Formula & Theory & Remark & Result \\
\hline
one S atom on free-standing monolayer 1H-WS2 with two S vacancies, one in each face and as close as they can be & rev-vdW-DF2 on r2SCAN+rVV10 geometries & r2SCAN+rVV10 missed the one such barrier measured; bonds of the sheet break open; changing places with one of the sheet's atoms may be far easier; partly strain, at r2SCAN+rVV10's lattice constant & E_TS for permeation (relative to the free atom) -2.48 eV; transmission transition-state energy referenced to the adsorbed atom on the undefected layer -0.50 eV \\
Re adatom on free-standing 1H-phase MoS2 monolayer with three missing S columns about a single ring & HSE06+rVV10 on r2SCAN+rVV10 geometries & the same calculation in r2SCAN+rVV10 missed its lab check & energy at the penetration transition state, referenced to the free atom -5.32 eV; energy difference between the penetration transition state and an adatom on the pristine sheet, positive if the transition state is higher -4.00 eV \\